DFT results

* Ge2SiN4 (space group No. 74), -0.75% biaxial strain in the (001) plane: r²SCAN strain energy 1.602 meV/atom, average of the two in-plane principal stresses (tension taken as positive) -3.714 GPa
* CaPb2Te3 (calcium lead telluride) (space group No. 71): PBEsol harmonic mean of the directional hole effective masses 0.153 m_e, Voigt–Reuss–Hill shear modulus 24.38 GPa, VRH-averaged elastic modulus E 61.63 GPa, Poisson's ratio (Hill) 0.264, polycrystalline longitudinal sound velocity 3.285 km s⁻¹
* CaCrOS (space group No. 36): HISS max. atomic spin moment m_s 3.095 μ_B
* Be2PbZnTe4 (space group P3m1): SevenNet-0 (machine-learned potential) (remark: without LO-TO splitting) highest phonon wavenumber at q = 0 (without LO–TO splitting) 420 cm⁻¹
* Zr2ZnAl3 (space group R-3m): r²SCAN+SOC volume 17 Å³/atom
* Heusler Co2MnGa (space group No. 225): r²SCAN+rVV10 mean density of states in a window of roughly ±0.2 eV centred on E_F 0.653 states/eV per atom, average electron speed at the Fermi level 2.336 10⁵ m/s, spin polarisation in the vicinity of the Fermi level 18.32 %, max. atomic spin moment m_s 2.975 μ_B; vs expt.: ordered moment 3 μB (L21, for Mn)
* GeSn5C2 (space group No. 25): HSE06 (remark: without LO-TO splitting) highest phonon wavenumber at q = 0 (without LO–TO splitting) 672 cm⁻¹
* MgY2Rh2 (space group Immm), at 6 GPa: r²SCAN a-axis lattice constant 4.142 Å, b lattice parameter 5.857 Å, c lattice constant 8.115 Å, density 6.881 g/cm3, mean nearest-neighbor separation 2.715 Å, smallest first-neighbour distance of rhodium 2.602 Å
* HfSnS2Te2 (space group No. 156): r²SCAN+rVV10 (remark: without LO-TO splitting) highest phonon wavenumber at q = 0 (without LO–TO splitting) 330 cm⁻¹
* Y2LiSi2 (yttrium lithium silicide) (space group No. 127): AM05 E_f -0.7 eV/atom
* Sc-Co-Zn compound ScCo4Zn (space group No. 216), +4.5% uniaxial strain along [111], other dimensions held: r²SCAN mean density of states in a window of roughly ±0.2 eV centred on E_F 0.912 states/eV per atom, spin polarisation in the vicinity of the Fermi level -47.95 %, max. atomic spin moment m_s 1.806 μ_B, strain energy 16.03 meV/atom, longitudinal stress in uniaxial tension (+) or compression (−) 8.578 GPa
* BaSrNF (space group No. 160): HSE06 calculated smallest direct gap 3.062 eV